With vdW-DF3-opt1, we obtain for Mg4Zr5(1 0 0) (No. 139) (9.4 Å film) a density of states within about 0.2 eV of the Fermi level of 1.241 states/eV per atom.